DFT results

| Compound | Case | Theory | Substitution energy [eV] |
|---|---|---|---|
| A15 V3Pd | Ag_Pd defect, substitution level 1/8 | DFT (PBEsol) | 1.6 |